crystal	space group	case	method	remark	result
reaction ZrCl2(NH2)(g) + e⁻ → ZrCl(NH2)(g) + Cl⁻(g)	-	-	B2GP-PLYP-D3(BJ)//ωB97X-D3(BJ)	not checked against measurements; a ground state's spin is unsure	thermochemical threshold energy at 0 K 1.96 eV
gaseous Sb(SiMe3)3	-	name: tris(trimethylsilyl)antimony	ωB97M-V without VV10//ωB97X-D3(BJ)	-	dipole moment 1.31 D
non-crystalline In-Ga oxide of metal composition In:Ga = 2:1	-	O atom (bonded to 3 In and 1 Ga; 3.32 Å from the defect) at an O vacancy holding one H (charge -1; as H on metal; the missing O was bonded to 2 In and 1 Ga; nearest metals In at 1.4 Å, In at 1.9 Å, Ga at 2.2 Å, In at 3.4 Å and In at 3.4 Å)	LAK on r2SCAN geometries	such values missed their lab check; a learned potential made the glass; metals trap two of the electrons, and in HSE06 such forms are almost never as stable as charge +1	quadrupole coupling C_Q of ¹⁷O -2.81 MHz
AlNi	Pm-3m	freestanding 0.43 nm (100) film, 3 atomic planes, both outermost planes Al, [010] transport at 300 K	RPBE on rescaled r2SCAN geometries	not checked against measurements	ballistic conductance per width (Fermi level shifted by -0.2 eV) 7.06 G₀/nm; ballistic conductance per width (Fermi level shifted by -0.1 eV) 7.73 G₀/nm; ballistic conductance per width (Fermi level shifted by +0.1 eV) 8.26 G₀/nm; ballistic conductance per width (Fermi level shifted by +0.2 eV) 8.70 G₀/nm
CH3NHC(ads) → CH2NHC(ads) + H(ads) on the Ru(10-11) surface	-	-	harmonic transition-state theory on r2SCAN+rVV10//rev-vdW-DF2	the same calculation in rev-vdW-DF2 missed its lab check on barriers	log10 of the forward rate constant in s⁻¹ (200 °C) 5.5; log10 of the forward rate constant in s⁻¹ (300 °C) 6.8; log10 of the forward rate constant in s⁻¹ (400 °C) 7.7; log10 of the backward rate constant in s⁻¹ (300 °C, per site at unit coverages) 5.5
amorphous In-Ga-Zn oxide (In:Ga:Zn = 2:2:1)	-	O atom (bonded to 2 In and 2 Zn at 1.97 to 2.19 Å), defect-free, quenched sample 5	r2SCAN with semicore states	such values missed their lab check; a learned potential made the glass	quadrupole coupling C_Q of ¹⁷O -3.01 MHz
gas-phase dissociative electron attachment e⁻ + Zn(SiMe3)2 → Zn(SiMe3)⁻ + SiMe3	-	-	r2SCAN-D4//ωB97X-D3(BJ)	not checked against measurements	thermochemical threshold energy at 0 K 1.78 eV
monoclinic HfO2	P2_1/c	C_O defect, 3-fold Hf-coordinated O site, mean distance 2.08 Å, total magnetic moment 1 μB for q = +5 and 0 μB for q = +4	DD-r2SCAN	it has rearranged away from the named sites; one charge is never the lowest (negative U); one vibration describes it poorly; such values missed their lab check	effective phonon energy (charge +5, along the +5/+4 configuration coordinate) 38 meV; Huang Rhys factor (charge +4, from the geometry of charge +5) 71; effective phonon energy (charge +4, along the +5/+4 configuration coordinate) 43 meV
2×1-reconstructed Si(100) surface with each dimer atom capped by a single hydrogen atom	-	reaction Si-H* + Si2Cl6 → Si-Cl* + SiH(SiCl3)Cl2 (ligand's swap with surface hydrogen; SiCl3 = trichlorosilyl), in-plane supercell area of 1.18 nm²	r2SCAN+rVV10	not checked against measurements	activation barrier (from the adsorbed state) 1.53 eV; transition-state energy (relative to the separated reactants) 1.03 eV; reverse barrier (from the adsorbed products) 1.40 eV; overall barrier (largest rise from any state to a later one, desorption included) 1.53 eV
fcc Al(100) with a thin melt-quenched SiO2 overlayer	-	film areal density 40×10¹⁴ cm⁻², averaged over 2 structural models, A = 128 Å²	r2SCAN + Boltzmann transport	this method missed its lab check; a learned potential made the layer	diffuseness 1 - p of electron scattering (share of drift momentum lost, 0 if specular) 0.748; added resistivity times thickness per surface of a thick film 8.46 μΩ cm nm
amorphous Al2O3 with 7.2 OH per 100 Å² of surface	-	reaction OctPO3H2 → C8H18O3P* + H* (by O-H scission; OctPO3H2 = octylphosphonic acid), at a gas pressure of 10 Pa, in a 2.22 nm² simulation cell	transition-state theory on optB88-vdW//r2SCAN+rVV10	r2SCAN+rVV10 missed its lab check on sticking probabilities; one patch of a glass that a learned potential made; other bonds change too; the slab has a lower form	log10 of the reverse rate constant in s⁻¹ (250 °C) 7.5
amorphous In-Ga-Zn-O (In:Ga:Zn = 1:2:1)	-	Zn atom (bonded to 4 O; 3.41 Å from the defect) at an O vacancy holding one H (charge +1; as H on metal; the missing O was bonded to 1 In, 2 Ga and 1 Zn; nearest metals Zn at 1.9 Å, In at 2.0 Å, Ga at 2.4 Å, Ga at 2.9 Å and Ga at 3.2 Å)	DFT-r2SCAN	such values missed their lab check; a learned potential made the glass; includes a lasting rearrangement of the glass; the sign means little, as η is near 1	quadrupole coupling C_Q of ⁶⁷Zn 15.6 MHz; field-gradient asymmetry η 0.92
4H-SiC	P63mc	Fe on Si's site, 4H polytype, charge -2, spin 2, on the hexagonal site of Si, about Cs symmetry, nucleus: Si with 4 C at 1.82 to 1.91 Å, 3.07 Å from the atom with the most spin, mean of 2 alike, the lower in isotropic coupling's size of 2 such	PBEsol on HSE06 geometries	sensitive to the k-mesh; the isotropic part lacks core polarization	isotropic ²⁹Si hyperfine coupling a -3.05 MHz; axial ²⁹Si hyperfine coupling b (A∥ = a + 2b) -0.49 MHz
gaseous GeH2MeCl⁻	-	doublet, anion of: chloro(methyl)germane	ωB97X-D3(BJ)	the ion is at best metastable	Hirshfeld charge on the Ge atom 0.04 e; least positive Hirshfeld charge on one lone H on the central Ge -0.15 e; most positive Hirshfeld charge on one lone H on the central Ge -0.12 e; Hirshfeld charge on the methyl ligand -0.21 e; Hirshfeld charge on the Cl atom -0.56 e; Hirshfeld spin population on the Ge atom 0.61
CHCHO/Pt(111)	-	-	rev-vdW-DF2	-	shortest bond from adsorbate C to surface Pt 2.08 Å; shortest bond from adsorbate O to surface Pt 2.10 Å; longest C-H bond length within the adsorbate 1.11 Å; C-C bond length within the adsorbate 1.44 Å; C-O bond length within the adsorbate 1.26 Å
S substituting for Ru at the Σ3 (112)[1-10] symmetric tilt grain boundary in CsCl-type RuAl	-	substituting for Ru 1.3 Å from the boundary plane, one solute atom per 0.87 nm²	DFT-r2SCAN	not checked against measurements; the host has moments that may be an artifact	segregation energy from a substitutional site in bulk RuAl (negative if bound) -0.97 eV